DFT results

[PBE] (001)-oriented alpha-Sr2VO4 surface, 6.4 Å film: mean NN distance = 2.148 angstrom, slab thickness d between the centres of the outermost atoms = 3.980 angstrom, smallest interatomic separation = 1.915 angstrom
[PBE] wurtzite CdTe (P63mc), (10-10) surface, 12.1 Å film: mean NN distance = 2.804 angstrom, slab thickness d between the centres of the outermost atoms = 9.946 angstrom, smallest interatomic separation = 2.732 angstrom
[PBEsol] (10-10)-oriented trigonal Zr2NbN3 surface (P-3m1, trigonal), 8.3 Å film: mean NN distance = 2.115 angstrom, slab thickness d between the centres of the outermost atoms = 6.983 angstrom, smallest interatomic separation = 1.955 angstrom
[PBE] beta-Sn3N4 (P63/m), (0001) surface, 8.7 Å film: mean NN distance = 2.026 angstrom, slab thickness d between the centres of the outermost atoms = 7.688 angstrom, smallest interatomic separation = 1.967 angstrom
[r²SCAN] (010)-oriented monoclinic WMo2C3 surface (Cm, monoclinic), 8.7 Å film: mean NN distance = 2.126 angstrom, slab thickness d between the centres of the outermost atoms = 7.123 angstrom, smallest interatomic separation = 2.027 angstrom
[PBEsol] (100)-oriented monoclinic TiWNi4 surface (C2/m, monoclinic), 11.6 Å film: mean NN distance = 2.504 angstrom, slab thickness d between the centres of the outermost atoms = 10.22 angstrom, smallest interatomic separation = 2.490 angstrom
[PBEsol] (11-20)-oriented trigonal ordered Mg0.5Zn0.5Se surface (P3m1, trigonal), 8.2 Å film: mean NN distance = 2.434 angstrom, slab thickness d between the centres of the outermost atoms = 6.694 angstrom, smallest interatomic separation = 2.366 angstrom
[r²SCAN] (010)-oriented alpha-V2O5 surface (Pmmn, orthorhombic), 5.8 Å film: mean NN distance = 1.701 angstrom, slab thickness d between the centres of the outermost atoms = 4.395 angstrom, smallest interatomic separation = 1.599 angstrom
[PBEsol] (010)-oriented orthorhombic Ta2O5 surface (Pmmn, orthorhombic), 19.5 Å film: mean NN distance = 1.916 angstrom, slab thickness d between the centres of the outermost atoms = 17.47 angstrom, smallest interatomic separation = 1.876 angstrom
[PBEsol] (010)-oriented monoclinic ordered Zr0.5Ti0.5Si0.5Ge0.5 surface (P2_1/m, monoclinic), 3.7 Å film: mean NN distance = 2.551 angstrom, slab thickness d between the centres of the outermost atoms = 2.390 angstrom, smallest interatomic separation = 2.476 angstrom
[PBE] Na3As-type Rb3As (P63/mmc), (0001) surface, 16.3 Å film: mean NN distance = 3.607 angstrom, slab thickness d between the centres of the outermost atoms = 14.71 angstrom, smallest interatomic separation = 3.565 angstrom
[PBE+D3(BJ)] monoclinic ordered Hf0.5Ti0.5SSe (Pm, monoclinic), two-dimensional crystal, 2 layers: mean NN distance = 2.493 angstrom, separation of the outermost nuclei along the surface normal = 9.082 angstrom, average layer spacing d_avg = 5.894 angstrom
[PBEsol] (11-20)-oriented trigonal ordered In0.5Al0.5Sb surface (P3m1, trigonal), 4.5 Å film: mean NN distance = 2.668 angstrom, slab thickness d between the centres of the outermost atoms = 3.014 angstrom, smallest interatomic separation = 2.631 angstrom
[PBE] (110)-oriented tetragonal LiCoO2 surface (P4/mmm, tetragonal), 8.3 Å film: mean NN distance = 1.891 angstrom, slab thickness d between the centres of the outermost atoms = 6.618 angstrom, smallest interatomic separation = 1.888 angstrom
[PBEsol] Sb, (0001)-oriented film, about 7 Å thick, with Bi for the outermost Sb: mean NN distance = 2.967 angstrom, separation of the outermost nuclei along the surface normal = 5.357 angstrom, nearest-neighbour separation between a substitutional atom and the host film = 2.967 angstrom
[LDA] (111)-oriented antifluorite K2Se surface, 8.6 Å film: mean NN distance = 3.215 angstrom, slab thickness d between the centres of the outermost atoms = 6.435 angstrom, smallest interatomic separation = 3.205 angstrom
[PBEsol] (111)-oriented alpha′-Ag3In surface (Pm-3m, cubic), 4.8 Å film: mean NN distance = 2.921 angstrom, slab thickness d between the centres of the outermost atoms = 2.734 angstrom, smallest interatomic separation = 2.918 angstrom
[rev-vdW-DF2] 1T-TiSe2 (P-3m1), sheet, 1 layer: mean NN distance = 2.554 angstrom, separation of the outermost nuclei along the surface normal = 3.103 angstrom, lattice parameter a = 3.513 angstrom
[r²SCAN] (110)-oriented cubic BAs surface (F-43m, cubic), 5.1 Å film: mean NN distance = 2.042 angstrom, slab thickness d between the centres of the outermost atoms = 3.780 angstrom, smallest interatomic separation = 2.028 angstrom
[PBEsol] (010)-oriented o-ZrRuP surface, 5.8 Å film: mean NN distance = 2.451 angstrom, slab thickness d between the centres of the outermost atoms = 3.913 angstrom, smallest interatomic separation = 2.256 angstrom
[PBE] Nb3B2 (P4/mbm), (100) surface, 9.3 Å film: mean NN distance = 2.166 angstrom, slab thickness d between the centres of the outermost atoms = 8.064 angstrom, smallest interatomic separation = 1.762 angstrom
[rev-vdW-DF2] rhombohedral SnBiSbSe4 (R3m, rhombohedral), two-dimensional crystal, 2 layers: mean NN distance = 2.906 angstrom, separation of the outermost nuclei along the surface normal = 23.56 angstrom, average layer spacing d_avg = 13.07 angstrom
[PBEsol] (10-10)-oriented 2H-AlP surface, 13.4 Å film: mean NN distance = 2.333 angstrom, slab thickness d between the centres of the outermost atoms = 11.56 angstrom, smallest interatomic separation = 2.254 angstrom
[PBEsol] NiZnInBi (P3m1), (11-20) surface, 4.3 Å film: mean NN distance = 2.510 angstrom, slab thickness d between the centres of the outermost atoms = 2.994 angstrom, smallest interatomic separation = 2.478 angstrom
[PBE] MnO, (110)-oriented film, about 9 Å thick, with Co for the outermost Mn: mean NN distance = 2.060 angstrom, separation of the outermost nuclei along the surface normal = 7.253 angstrom, nearest-neighbour separation between a substitutional atom and the host film = 2.036 angstrom
[PBE] (11-20)-oriented rhombohedral ordered Sc0.5In0.5N surface (R-3m, rhombohedral), 4.9 Å film: mean NN distance = 2.209 angstrom, slab thickness d between the centres of the outermost atoms = 3.374 angstrom, smallest interatomic separation = 2.090 angstrom
[PBE] Pd2Ni3 (C2/m), (001) surface, 10.9 Å film: mean NN distance = 2.491 angstrom, slab thickness d between the centres of the outermost atoms = 9.328 angstrom, smallest interatomic separation = 2.439 angstrom
[PBEsol] (001)-oriented cotunnite-type ZrO2 surface (Pnma, orthorhombic), 12.9 Å film: mean NN distance = 2.081 angstrom, slab thickness d between the centres of the outermost atoms = 13.02 angstrom, smallest interatomic separation = 1.989 angstrom
[PBEsol] ordered In0.75Ga0.25Se0.375S0.625, two-dimensional crystal: mean NN distance = 2.472 angstrom, separation of the outermost nuclei along the surface normal = 5.312 angstrom, lattice parameter a = 7.658 angstrom, unit cell dimension b = 13.26 angstrom, avg. distance from Se to its 3 NNs = 2.565 angstrom, avg. distance from S to its 3 NNs = 2.492 angstrom
[r2SCAN+D3(BJ)] CdI2-type MgI2 (P-3m1), sheet, 1 layer: mean NN distance = 2.922 angstrom, separation of the outermost nuclei along the surface normal = 3.337 angstrom, lattice parameter a = 4.154 angstrom
[PBE] TiSiC2 (P3m1), (11-20) surface, 8.0 Å film: mean NN distance = 1.899 angstrom, slab thickness d between the centres of the outermost atoms = 6.719 angstrom, smallest interatomic separation = 1.791 angstrom
[PBE] GaAlSbBi, (11-20)-oriented film, about 9 Å thick (on the ordered crystal's own axes), with P for the outermost Bi: mean NN distance = 2.553 angstrom, separation of the outermost nuclei along the surface normal = 6.940 angstrom, nearest-neighbour separation between a substitutional atom and the host film = 2.373 angstrom